Formula, System, Theory, Remark, Infrared band strength per cell for out-of-plane polarisation [km/mol]
(101) surface of α-cristobalite SiO2 with 4.9 Q³ silanols/nm², "band of the O-H stretch of weakly hydrogen-bonded OH bonded to Si (the 3rd highest in wavenumber of 3 such; one mode per cell) at the reacting site after the step Hf-O-H* + HfCl4 → Hf-O-HfCl3* + HCl (earlier: HfCl4 binds at O-H and loses Cl as HCl, then H2O replaces the grafted group's Cl with OH, releasing HCl (three times)), in-plane cell area of 1.6 nm²", r2SCAN+rVV10, not checked against measurements; the product may have lower forms, 160